compound  space group  case  method  remark  result
monoclinic TeS<sub>2</sub>  #5  shear strain of +4.5% between the [001] and [010] directions  rVV10  doubtful: it relaxed to a cell whose proportions differ from the given one's by over 8%; without LO-TO splitting  highest Γ-point phonon frequency 359 cm-1
monoclinic CsRb<sub>5</sub>Au<sub>4</sub>I<sub>2</sub>  #5  -  GGA-PBEsol  doubtful  hole effective mass m<sub>h</sub>* harmonically averaged over directions 1.790 m_0